Calculated properties

## TbLa2Cs3S6 (C2/m)
r²SCAN+rVV10 results
hole effective mass along the a axis: 1.2 m_0
hole effective mass along the b axis: 1.2 m_0
hole effective mass perpendicular to the ab plane: 3.2 m_0